Simulation summary

PBE gives Cu2Zn3O5 [R3m] a mass per unit volume of 5.535 g cm⁻³, a mean nearest-neighbour distance of 1.982 angstrom, a lattice parameter along the a axis of 3.252 angstrom, a c-axis lattice parameter of 39.62 angstrom and an avg. NN distance at the Cu site (4 neighbors) of 1.977 angstrom. PBE+D3(BJ) predicts that Al4TeSeS2 [P3m1] (remark: doubtful) has a volume of 24 Å³ per atom. SevenNet-0+D3(BJ) (machine-learned potential) predicts that ScInN2 [I4_1/amd, No. 141] has a lowest zone-centre optic mode frequency (negative when imaginary) of 129.8 cm-1. PET-OMAD-S+D3(BJ) (machine-learned potential) predicts that Li5AgCl6 [C2/m, No. 12] (-1% equibiaxial strain in (010)) has an E_strain of 0.861 meV atom⁻¹ and a ⟨σ_∥⟩ (tension positive) of -0.846 GPa. r2SCAN predicts that PdNiSn2 [P2_1/m, No. 11] (remark: doubtful: it includes the strain energy of another functional's geometry) has an enthalpy of formation of -0.3 eV/atom. WC predicts that Cr3MnSe4 [P2/m, No. 10] (remark: not the ground state) has a total magnetic moment per atom of 1.8 μB per atom. PET-OMAD-S (machine-learned potential) predicts that MgScTe2I [P2/m] (remark: without LO-TO splitting) has a highest Γ-point phonon frequency of 226 cm-1. PBEsol0 predicts that anti-La2O3-type Mg3Sb2 (+1.6% [0001] uniaxial strain, lateral dimensions fixed) has a calculated bandgap energy of 1.2 eV. In the lab, unstrained Mg3Sb2 (α, P-3m1) shows a band gap of 0.82 eV (298 K). PBEsol gives CdZn4S4Se [R3m, No. 160] (+1.5% equibiaxial strain in (0001)) a reciprocal of the direction-averaged inverse hole effective mass of 0.322 m_e, an E_strain of 3.514 meV atom⁻¹ and a ⟨σ_∥⟩ (tension positive) of 1.941 GPa. LDA gives Sb2S2Te [I4_1md, No. 109] (remark: doubtful: it includes the strain energy of another functional's geometry) an enthalpy of formation of -0.1 eV/atom. PET-OMat-S (machine-learned potential) predicts that silica (SiO2) [Ima2, No. 46] (+1.5% biaxial strain in (001), no Poisson relaxation) has an E_strain of 3.242 meV atom⁻¹ and a ⟨σ_∥⟩ (tension positive) of 1.867 GPa. PBE predicts that Mg2Zn2SeTe3 [Pmm2, No. 25] has a lattice parameter along the a axis of 4.385 angstrom, a unit-cell parameter b of 8.824 angstrom, a c-axis lattice parameter of 6.241 angstrom, a mass per unit volume of 4.408 g cm⁻³, a mean nearest-neighbour distance of 2.631 angstrom and a shortest bond length from Se to its first coordination sphere of 2.576 angstrom. PET-MAD-S 1.6 (machine-learned potential) predicts that Ag2GaAlS4 [Fmm2, No. 42] has a volume of 21 Å³ per atom. PBEsol predicts that VWO5 [I4mm, No. 107] (at 20 GPa) has a density of states N(E) averaged over approximately E_F ± 0.2 eV of 0.265 states/eV per atom. PBEsol gives wurtzite tin carbide (+1.5% equibiaxial strain in (0001)) a reciprocal of the direction-averaged inverse hole effective mass of 0.203 m_e, an E_strain of 7.151 meV atom⁻¹ and a ⟨σ_∥⟩ (tension positive) of 4.643 GPa. HSE06 predicts that Cu2OSe [P-6m2, No. 187] has a calculated bandgap energy of 0.0 eV.